Simulation summary

- a-ZrO2/a-SiO2 interface with a nearby oxygen vacancy, 2.0 Å into the amorphous ZrO2 from interface 2, at a site bonded to 3 Zr: DFT-r2SCAN (remark: one site in one model; shallow levels aren't counted; a lower structure may be missing) stable defect charge at EF − EV = 0, with EV that of a-ZrO2 2 e, equilibrium charge state at EF = EC in a-ZrO2 0.00 e
- an O vacancy with added H near the interface of amorphous ZrO2 on amorphous Al2O3, 0.6 Å into the amorphous ZrO2 from interface 1: DFT-HSE06 (remark: one site in one model; shallow levels aren't counted; the passivant doesn't stay bonded at the defect; a nearby site is lower; a lower state of another sort isn't counted; includes a wider rearrangement of the stack; its depth differs with its charge) stable defect charge at EF − EV = 0, with EV that of a-ZrO2 3 e, equilibrium charge state at EF = EC in a-ZrO2 -1 e